Simulation summary

Within isotropic Eliashberg theory in r²SCAN, CaNb2CN2 (P-3m1) is found to have a superconducting critical temperature T$_c$ from the isotropic Eliashberg equations of 9.8 K.

PmPt$_2$B$_2$C (#123) was studied in isotropic Eliashberg theory in r²SCAN, where its superconducting critical temperature T$_c$ from the isotropic Eliashberg equations equals 12.5 K.

TiMoB$_4$ (#191) (spin-orbit: if heavy) was studied in isotropic Eliashberg theory in r²SCAN, where its superconducting critical temperature T$_c$ from the isotropic Eliashberg equations equals 9.2 K.

Within isotropic Eliashberg theory in r²SCAN, Nb2BN (Cmcm) (spin-orbit: if heavy) is found to have a superconducting critical temperature T$_c$ from the isotropic Eliashberg equations of 3.4 K.

Within isotropic Eliashberg theory in PBEsol, Cu3H2 (R-3c) is found to have a superconducting critical temperature T$_c$ from the isotropic Eliashberg equations of 15.8 K.

V3BN (Cmcm) was studied in isotropic Eliashberg theory in PBEsol, where its superconducting critical temperature T$_c$ from the isotropic Eliashberg equations equals 0.4 K.

Within isotropic Eliashberg theory in r²SCAN, CaZn$_2$ (#194) is found to have a superconducting critical temperature T$_c$ from the isotropic Eliashberg equations of 0.4 K.

Within isotropic Eliashberg theory in r²SCAN, InSnBi (I41md) is found to have a superconducting critical temperature T$_c$ from the isotropic Eliashberg equations of 4.5 K.